Simulation summary

| Crystal | Symmetry | System | Theory | Remark | Result |
|---|---|---|---|---|---|
| CaHf4S8 | R-3m | Ti(Hf) (site 1 of 2), site fraction 1/8 | DFT-PBEsol | - | density of states within about 0.4 eV of the Fermi energy 0.327 states/eV per atom |
| AuCu3Pd2 | P4/mmm | (110) face, t_film = 6.4 Å | HSE12s | - | density of states within about 0.2 eV of the Fermi energy 0.211 states/eV per atom |
| KTe2Tl | I4/mcm | Sn(Tl), site fraction 1/8 | DFT-HSE06 | - | calculated maximum bandgap in the neighbourhood of the Fermi energy 0.570 eV; calculated energy of the lowest unoccupied state relative to the highest occupied state 0.000 eV |
| Hf2O8SiTi | Cmm2 | neutral V(O) (site 3 of 4), supercell of 24 atoms | DFT-r2SCAN | doubtful: the result may have an error that comes from the set-up or the analysis | mean radial displacement of the defect's first coordination shell (positive outward) 0.226 Å |
| A15 Nb3Pt | Pm-3n | Gd(Nb), site fraction 1/24 | LDA+U+SOC | - | density of states within about 0.4 eV of the Fermi energy 1.020 states/eV per atom; total magnetic moment per cell 7 μB; max. atomic spin moment m_s 6.889 μB; maximum absolute local orbital moment 0.007 μB |
| LaPd4Zn8 | C2/m | - | r²SCAN+rVV10 | - | density of states within about 0.4 eV of the Fermi energy 0.439 states/eV per atom |
| AgCl6Cs2Ga | Fm-3m | (110) face, t_film = 14.3 Å | PET-MAD-S 1.6 (machine-learned potential) | - | E_surf 0.2 J/m² |
| AlGaMgSe2Te2 | P1 | S(Se) (site 2 of 2), S doping level: 25% | TASK | - | calculated maximum bandgap in the neighbourhood of the Fermi energy 2.726 eV; calculated energy of the lowest unoccupied state relative to the highest occupied state 2.726 eV |
| CoTi4Zn3 | P4/mmm | (110) face, t_film = 4.3 Å | PBEsol+SOC | - | work function φ 4.4 eV |
| Ni3Ag6In2 | C2/m | - | BEEF-vdW | - | density of states within about 0.4 eV of the Fermi energy 0.507 states/eV per atom |
| Al2GaIn3N6 | C2 | Mg(Al), site fraction 1/8 | r²SCAN+rVV10 | - | substitution energy 3.1 eV |
| MoRu2Ni2 | I4mm | (110) surface, 3.7 Å film | r²SCAN+rVV10 | - | E_surf 3.0 J/m² |